With PW6B95-D3(BJ)//ωB97X-D3(BJ), we obtain for gas-phase ligand exchange between WBr₅ and AlCl₃ to form WBr₄Cl and AlBrCl₂ (remark: not checked against measurements; strong spin-orbit coupling is left out) a ΔrH(298 K) of 3.1 kJ/mol.

With r2SCAN-D4//ωB97X-D3(BJ), we obtain for the homogeneous gas-phase protolytic reaction between Zr(NH₂)₂F₂ and NH₃ producing Zr(NH₂)₃F and HF (remark: the same calculation in ωB97M-V missed its lab check on transition metals' reaction enthalpies) a ΔrH(298 K) of 121.1 kJ/mol.

Calculations on gas-phase ligand exchange between MoBr₄ and Al(CH₃)₃ to form Mo(CH₃)Br₃ and Al(CH₃)₂Br with r2SCAN-D4//ωB97X-D3(BJ) (remark: not checked against measurements) yield a ΔrH(298 K) of -47.2 kJ/mol.

With ωB97M-V//ωB97X-D3(BJ), we obtain for the gas-phase ligand exchange WO(CH3)3Cl + Al(CH3)3 → WO(CH3)4 + Al(CH3)2Cl (remark: not checked against measurements) a ΔrH(298 K) of -10.2 kJ/mol, a Gibbs free energy change for the reaction at 100 °C and 1 bar of -13.0 kJ/mol, a Gibbs free energy change for the reaction at 200 °C and 1 bar of -13.7 kJ/mol, a Gibbs free energy change for the reaction at 300 °C and 1 bar of -14.4 kJ/mol and a Gibbs free energy change for the reaction at 400 °C and 1 bar of -15.1 kJ/mol.

Calculations on the homogeneous gas-phase protolytic reaction between SiHCl₂OCH₃ and CH₃OH producing SiCl₂(OCH₃)₂ and H₂ with r2SCAN-D4//ωB97X-D3(BJ) yield a ΔrH(298 K) of -111.9 kJ/mol.

With r2SCAN-D4//ωB97X-D3(BJ), we obtain for the gas-phase abstraction reaction of Nb(CH₃O)₅ with NH₂ to give Nb(CH₃O)₄(HCHO) and NH₃ (remark: the same calculation in ωB97M-V missed its lab check on transition metals' reaction enthalpies) a ΔrH(298 K) of -66.5 kJ/mol.

With ωB97M-V//ωB97X-D3(BJ), we obtain for the gas-phase abstraction SiH(N(CH3)2)3 + OH → SiH(N(CH2)(CH3))(N(CH3)2)2 + H2O a ΔrH(298 K) of -111.1 kJ/mol, a Gibbs free energy change for the reaction at 100 °C and 1 bar of -118.0 kJ/mol, a Gibbs free energy change for the reaction at 200 °C and 1 bar of -120.0 kJ/mol, a Gibbs free energy change for the reaction at 300 °C and 1 bar of -122.2 kJ/mol and a Gibbs free energy change for the reaction at 400 °C and 1 bar of -124.4 kJ/mol.

With ωB97M-V//ωB97X-D3(BJ), we obtain for the gas-phase protolysis Cu(hfac)(vtms) + H2O2 → Cu(vtms)(OOH) + Hhfac (Hhfac: hexafluoroacetylacetone (enol), hfac: hexafluoroacetylacetonate, vtms: vinyltrimethylsilane, SiC5H12) (remark: this method missed its lab check on transition metals' reaction enthalpies) a ΔrH(298 K) of 121.5 kJ/mol, a Gibbs free energy change for the reaction at 100 °C and 1 bar of 108.9 kJ/mol, a Gibbs free energy change for the reaction at 200 °C and 1 bar of 105.2 kJ/mol, a Gibbs free energy change for the reaction at 300 °C and 1 bar of 101.3 kJ/mol and a Gibbs free energy change for the reaction at 400 °C and 1 bar of 97.4 kJ/mol.

With ωB97M-V//ωB97X-D3(BJ), we obtain for gas-phase ligand exchange between RuOF₄ and SiH₂I₂ to form RuOF₃I and SiH₂FI (remark: not checked against measurements) a ΔrH(298 K) of -129.9 kJ/mol, a Gibbs free energy change for the reaction at 100 °C and 1 bar of -136.5 kJ/mol, a Gibbs free energy change for the reaction at 200 °C and 1 bar of -138.4 kJ/mol, a Gibbs free energy change for the reaction at 300 °C and 1 bar of -140.3 kJ/mol and a Gibbs free energy change for the reaction at 400 °C and 1 bar of -142.2 kJ/mol.

With PBE0-D3(BJ)//ωB97X-D3(BJ), we obtain for gas-phase ligand exchange between HfF₄ and In(CH₃)₃ to form Hf(CH₃)F₃ and In(CH₃)₂F (remark: not checked against measurements) a ΔrH(298 K) of 91.0 kJ/mol.

With r2SCAN-D4//ωB97X-D3(BJ), we obtain for the abstraction reaction Zn(CH₃)₂ + Cl → Zn(CH₂)(CH₃) + HCl in the gas phase a ΔrH(298 K) of -27.0 kJ/mol.

With PW6B95-D3(BJ)//ωB97X-D3(BJ), we obtain for the gas-phase ligand exchange WOCl₄ + HN(CH₃)₂ → WO(N(CH₃)₂)Cl₃ + HCl (remark: the same calculation in ωB97M-V missed its lab check on transition metals' reaction enthalpies) a ΔrH(298 K) of -22.8 kJ/mol.

With ωB97M-V//ωB97X-D3(BJ), we obtain for the homogeneous gas-phase protolytic reaction between AlCl₂F and HCl producing AlCl₃ and HF a ΔrH(298 K) of 25.4 kJ/mol, a Gibbs free energy change for the reaction at 100 °C and 1 bar of 29.4 kJ/mol, a Gibbs free energy change for the reaction at 200 °C and 1 bar of 30.5 kJ/mol, a Gibbs free energy change for the reaction at 300 °C and 1 bar of 31.5 kJ/mol and a Gibbs free energy change for the reaction at 400 °C and 1 bar of 32.6 kJ/mol.

Calculations on the gas-phase protolysis Ni(CH2CHCH2)Cp + CH3SH → Ni(CH2CHCH2)(CH3S) + CpH with PBE0-D3(BJ)//ωB97X-D3(BJ) (remark: the same calculation in ωB97M-V missed its lab check on transition metals' reaction enthalpies) yield a ΔrH(298 K) of 75.1 kJ/mol.

Calculations on the gas-phase protolysis NbH3Cp2 + HCOOH → NbH3(HCOO)Cp + CpH with r2SCAN-D4//ωB97X-D3(BJ) (remark: the same calculation in ωB97M-V missed its lab check on transition metals' reaction enthalpies) yield a ΔrH(298 K) of 84.5 kJ/mol.

With CCSD(T)//ωB97X-D3(BJ), we obtain for the homogeneous gas-phase protolytic reaction between Hf(CH₃O)₄ and HBr producing Hf(CH₃O)₃Br and CH₃OH (remark: the same calculation in ωB97M-V missed its lab check on transition metals' reaction enthalpies) a ΔrH(298 K) of -37.6 kJ/mol.

With r2SCAN-D4//ωB97X-D3(BJ), we obtain for the homogeneous gas-phase protolytic reaction between RuCl₄ and HBr producing RuBrCl₃ and HCl (remark: the same calculation in ωB97M-V missed its lab check on transition metals' reaction enthalpies; a ground state's spin is unsure) a ΔrH(298 K) of -18.4 kJ/mol.

Calculations on the gas-phase protolysis Mo((CH3)3CN)2Cl2 + N2H4 → Mo((CH3)3CN)2(NH2NH)Cl + HCl with PW6B95-D3(BJ)//ωB97X-D3(BJ) (remark: the same calculation in ωB97M-V missed its lab check on transition metals' reaction enthalpies) yield a ΔrH(298 K) of 42.1 kJ/mol.

With ωB97M-V//ωB97X-D3(BJ), we obtain for the gas-phase ligand exchange Mo(N(CH3)2)4 + Si2H6 → MoH(N(CH3)2)3 + CH3N(CH3)SiH2SiH3 (remark: not checked against measurements) a ΔrH(298 K) of 37.2 kJ/mol, a Gibbs free energy change for the reaction at 100 °C and 1 bar of 12.9 kJ/mol, a Gibbs free energy change for the reaction at 200 °C and 1 bar of 6.7 kJ/mol, a Gibbs free energy change for the reaction at 300 °C and 1 bar of 0.5 kJ/mol and a Gibbs free energy change for the reaction at 400 °C and 1 bar of -5.6 kJ/mol.

With r2SCAN-D4//ωB97X-D3(BJ), we obtain for the gas-phase ligand exchange W(CH3)6 + AlCl3 → W(CH3)5Cl + Al(CH3)Cl2 (remark: not checked against measurements) a ΔrH(298 K) of -18.4 kJ/mol.

Calculations on the gas-phase ligand exchange Cu(hfac)(cod) + BH3 → CuH(cod) + BH2OC(CF3)(CHC(CF3)(O)) (cod: 1,5-cyclooctadiene, hfac: hexafluoroacetylacetonate) with PW6B95-D3(BJ)//ωB97X-D3(BJ) (remark: not checked against measurements) yield a ΔrH(298 K) of 24.4 kJ/mol.

With r2SCAN-D4//ωB97X-D3(BJ) (ωB97X-V for some structures), we obtain for the formation of Ni(NH₂)₂Cl₂ from NiCl₂ and N₂H₄ by gas-phase oxidative addition (remark: the same calculation in ωB97M-V missed its lab check on transition metals' reaction enthalpies; spin-contaminated; a species has a lower, rearranged form; the path may end in a higher isomer of the product) a ΔrH(298 K) of -57.2 kJ/mol.

With r2SCAN-D4//ωB97X-D3(BJ), we obtain for the gas-phase abstraction Rh(EtCp)(CO)2 + F → Rh(cyclo[C(CH2CH2)CHCHCHCH])(CO)2 + HF (remark: the same calculation in ωB97M-V missed its lab check on transition metals' reaction enthalpies) a ΔrH(298 K) of -152.8 kJ/mol.

Calculations on the gas-phase addition Nb((CH₃)₃CN)(N(CH₃)₂)3 + HI → Nb((CH₃)₃CNH)(N(CH₃)₂)3I with r2SCAN-D4//ωB97X-D3(BJ) (remark: not checked against measurements) yield a ΔrH(298 K) of -130.6 kJ/mol.